{"compound": "S at the Mo(110)/N-terminated wurtzite AlN(000-1) coincidence interface", "system": "one solute atom per 0.84 nm², matched at 6:5 surface cells, rotated by 19.5°, AlN strained by 1.4% and -0.6%", "method": "r2SCAN meta-GGA", "remark": "not checked against measurements; an idealized interface, with no sites tried inside the AlN; includes a transfer of charge that parted faces wouldn't have", "solute free-surface segregation energy, AlN fracture surface vs bulk Mo substitutional site (negative if favourable) [eV]": -2.78}
{"compound": "Ge segregant at the N-terminated Mo(110)/TiN(111) coincidence interface", "system": "one solute atom per 0.98 nm², matched at 14:13 surface cells, rotated by 0.8°, TiN strained by 0.2% and -2.7%", "method": "r2SCAN meta-GGA", "remark": "not checked against measurements; an idealized interface, with no sites tried inside the TiN; the fracture surfaces are metastable", "solute free-surface segregation energy, TiN fracture surface vs bulk Mo substitutional site (negative if favourable) [eV]": -1.85}
{"compound": "Hf at the coincidence interface of Mo(110) with β-Si3N4(0001)", "system": "one solute atom per 1.05 nm², matched at 15:2 surface cells, rotated by 19.5°, Si3N4 strained by 3.6% and 1.5%", "method": "r2SCAN meta-GGA", "remark": "not checked against measurements; an idealized interface, with no sites tried inside the Si3N4; the fracture surfaces are metastable", "free-surface segregation energy of a solute from a substitutional site in bulk Mo to the Mo fracture surface (negative if bound) [eV]": -0.77}
{"compound": "Mg at the Mo(110)/bcc Ta(110) coincidence interface", "system": "one solute atom per 0.63 nm², matched at 9:8 surface cells, rotated by 19.5°, Ta strained by 1.1% and 1.1%", "method": "r2SCAN meta-GGA", "remark": "not checked against measurements; an idealized interface, with no sites tried inside the Ta; an atom of the conductor has entered the other material", "free-surface segregation energy of a solute from a substitutional site in bulk Mo to the Mo fracture surface (negative if bound) [eV]": -2.28}